First-principles data

Within GGA-PBEsol, MgSc₅Ni₄(110) (space group P4/mmm, #123) (film thickness 6.7 Å) is found to have a computed VBM–CBM gap of 0.00 eV.

Within r2SCAN meta-GGA, neutral N at an interstitial site in Mg₁₄GaSn (space group P6̄m2, #187) (32 atoms/cell) is found to have a maximum host-atom displacement Δr_max of 0.113 Å.

Within r2SCAN meta-GGA, the (100) surface of ThCuPO (space group P4/nmm) (7.7 Å film) is found to have a surface energy of 1.49 J m⁻².

A neutral Pd vacancy defect in Pd₃In (space group P6₃/mmc, #194) (24 atoms/cell) was studied in HSE06 hybrid DFT, where its DOS within ~0.4 eV of E_F equals 0.370 states/eV per atom.

Within HSE06 hybrid DFT, C substituting for N in YTiNO2 (space group I212121) (1 in 8) is found to have a computed widest band gap in the vicinity of the Fermi level of 1.247 eV, a computed ε(lowest unoccupied) − ε(highest occupied) of 1.247 eV, a total spin moment m_s of the cell of 1 μ_B and a maximum local spin moment of 0.421 μ_B.

Within r2SCAN+D3(BJ), a sheet of Ta2S (space group P4/nmm) (2 layers) is found to have a mean nearest-neighbour distance of 2.590 Å, a geometric thickness (center to center of the outermost atoms) of 16.16 Å and a mean interlayer d-spacing of 9.199 Å.

W₅Ta₃Mo (space group Imm2, #44) was studied in EAM (force field), where its Voigt–Reuss–Hill shear modulus equals 115.9 GPa, its E_Hill equals 302.3 GPa, its maximum phonon frequency at Γ (simulation cell) equals 216.7 cm⁻¹, its energy of mixing ΔE_mix (reference states: W₅Mo₄ and W₅Ta₄, both in space group I4/mmm) equals -13.47 meV/atom, its Poisson's ratio ν_H in the Hill approximation equals 0.305 and its v_L (polycrystal) equals 4.856 km s⁻¹.

Cd₃ZnTe₂Se₂ (space group C2, #5) was studied in vdW-DF-cx, where its heat of formation equals -0.43 eV/atom.

Within HSE06 hybrid DFT, a N-on-O substitution in SrRuTeO₆ (space group P312, #149) (1 in every 18 substituted) is found to have a substitutional energy of 3.69 eV.

LiTl₂TiCl₆(101̄0) (space group R3̄, #148) (film thickness 8.0 Å) was studied in r2SCAN+rVV10 (remark: doubtful: it includes the strain energy of another functional's geometry), where its surface energy equals 0.39 J m⁻².

Within PET-MAD-S 1.6 (machine-learned potential), Ag₂TlInS₄ (space group I4̄, #82) is found to have a mean atomic volume of 25.1 Å^3/atom.

Within GGA-PBEsol, Si₄C(112̄0) (space group R3̄m, #166) (film thickness 5.2 Å) is found to have a work function Φ of 4.80 eV.